| Crystal | Case | Method | Remark | Result |
|---|---|---|---|---|
| reaction MoOCl4(g) + 1/2 (CH3)3CNH2(g) → Mo(s) + 1/2 CH3CN(g) + CO(g) + 4 HCl(g) | - | r2SCAN+rVV10//rev-vdW-DF2 | this method missed its lab check, putting depositions too far uphill | electronic contribution to the reaction energy 4.21 eV; reaction free energy at 200 °C with each gas at 1 bar 1.01 eV; reaction free energy at 300 °C with each gas at 1 bar 0.44 eV; reaction free energy at 400 °C with each gas at 1 bar -0.12 eV |
| bare W(110) | C atom (in C2H5O; bonded to 2 H, O and C) of reacted Si(OEt)4 (split into C6H15O3Si (on W) and C2H5O (on W)), coverage 0.88 per nm² | r2SCAN ΔSCF on r2SCAN+rVV10 geometries | not checked against measurements; other products may be lower | core-level C 1s binding-energy shift (relative to C bonded to 2 H, O and C in gaseous Si(OEt)4, after adding the adsorbate-free surface's work function) -0.75 eV; initial-state part of the C 1s shift (relative to C bonded to 2 H, O and C in gaseous Si(OEt)4, after adding the adsorbate-free surface's work function) 1.46 eV; final-state (screening) part of the C 1s shift (relative to C bonded to 2 H, O and C in gaseous Si(OEt)4, after adding the adsorbate-free surface's work function) -2.21 eV |
| dissociation of adsorbed Ir(CH2CHCH2)2 into adsorbed Ir(CH2CHCH2)(CH2CHCH) and H on the Al/Ir-terminated IrAl(110) surface | - | r2SCAN+rVV10//rev-vdW-DF2 | this method puts whole depositions too far uphill; a bond is so stretched that an adsorbate may be little more than its pieces | ΔEr (each adsorbed species calculated separately) -1.01 eV |
| (100)-oriented Si substrate (2×1, every dimer atom bonded to one Cl) relative to an amorphous SiO2 substrate (4.1 OH/nm²) | initial uptake of B2H6 with no inhibitor, precursor partial pressure 10 Pa | transition-state theory on optB88-vdW//r2SCAN+rVV10 (no better than guessing on published processes) | r2SCAN+rVV10 missed its lab check on sticking probabilities; first steps on ideal surfaces, not a film's selectivity; one patch of a glass that a learned potential made; the limits are for a further step that takes 1 s or no time; the slab has a lower form; this approach missed its lab check on selectivity | lower bound on log10 of the uptake rate on chlorine-terminated silicon relative to SiO2 at 400 °C -14.6; lower bound on log10 of the uptake rate on chlorine-terminated silicon relative to SiO2 at 500 °C -14.4; lower bound on log10 of the uptake rate on chlorine-terminated silicon relative to SiO2 at 600 °C -14.3; upper limit at 400 °C of log10(uptake rate on Cl-terminated Si / uptake rate on SiO2) -7.8; upper limit at 500 °C of log10(uptake rate on Cl-terminated Si / uptake rate on SiO2) -6.8; upper limit at 600 °C of log10(uptake rate on Cl-terminated Si / uptake rate on SiO2) -5.9 |
| rutile TiO2 with 1 Pb for Ti and 1 O vacancy in 8 formula units | lowest arrangement found, stress-free, space group Cm, the ideal rutile cell's axes a ≤ b, single domain at 0 K and fixed strain | DFT-PBEsol | the same calculation in r2SCAN+rVV10 missed its lab check; the rutile cell is partly reconstructed; the cell is polar, so this may be a frozen ferroelectric's response; undoped rutile TiO2 comes out much too soft | dielectric constant along c between fields of ±1 MV/cm 65.4; dielectric polarization induced by a c-axis bias of 1 MV/cm of the stiffer polarity 5.40 μC/cm²; energy storage density at 1 MV/cm in the stiffer direction along the c axis 2.61 J/cm³; P_ind (1 MV/cm, c axis, softer polarity) 6.00 μC/cm²; energy storage density at 1 MV/cm in the softer direction along the c axis 3.02 J/cm³ |
| vacuum-separated HfO2 (110) slab containing 6 cation planes and constructed from the tetragonal structure (space group P42/nmc) | planes indexed in a 3.6 × 3.6 × 5.2 Å lattice, strained by -1.5% along both in-plane axes, bare surfaces | PBEsol on r2SCAN+rVV10 geometries | not checked against measurements | energy of the equally strained parent crystal relative to the unstrained bulk monoclinic (P21/c) phase 155.7 meV per cation |
| InGaZnO4 quenched into the amorphous state at 3 K ps⁻¹ | O atom (bonded to 2 In and 2 Ga; 3.37 Å from the defect) at interstitial H (charge +1; as a hydroxyl; nearest metals Ga at 2.5 Å, Zn at 2.7 Å, Zn at 2.7 Å, In at 2.8 Å and Zn at 2.8 Å) | DFT-r2SCAN | such values missed their lab check; a learned potential made the glass | C_Q(¹⁷O) -1.90 MHz; EFG tensor asymmetry 0.67 |
| clean Ru(0001) surface | reaction HfCp2Cl2 → Hf(C5H5)2Cl* + Cl* (HfCp2Cl2 = dichlorobis(cyclopentadienyl)hafnium), simulation cell cross-section 1.01 nm² | r2SCAN+rVV10 | not checked against measurements; other bonds change too | reaction energy from the separated reactants to the adsorbed products -2.69 eV |
| rock-salt AlN co-doped with 12.5 at.% Mg and 12.5 at.% Hf (cation basis) | no applied stress, one SQS realization with cell contents Al36Mg6Hf6N48 | DFT-PBEsol | not checked against measurements | lattice parameter a 4.164 Å |
| loss of H⁺ from [Ni(C5H7O2)(H2O)4]⁺ to give [Ni(C5H7O2)(OH)(H2O)3] in water | ligand, in any protonation state: acetylacetonate | PBE0-D3(BJ)/SMD//B3LYP-D4 with no outer waters and a literature proton hydration energy | the same calculation in ωB97M-V/SMD missed its lab check; the method's mean absolute error on like measurements is 4.1 log units | negative base-10 logarithm of the acid dissociation constant at 25 °C 15.1 |
| (10-10) surface of β-Si3N4 with NH2 and NH coverages of 4.5 and 4.5 nm⁻² | adsorbed product of the step N-H* + SiMe3(NMe2) → N-SiMe3* + HNMe2, surface coverage 0.76 nm⁻² | r2SCAN on r2SCAN+rVV10 geometries | the product may have lower forms | change in the vacuum energy level from the adsorbate-free to the adsorbate-covered surface 0.00 eV |
| H2 on the methylcyclopentadienyl-modified Ir(111) slab (initial MeCp surface density 1.2 per nm²) | cell cross-section 1.61 nm^2 | optB88-vdW//rev-vdW-DF2 | the same calculation in rev-vdW-DF2 missed its lab check on clean surfaces | adsorption energy E_ads (negative = bound) -0.10 eV |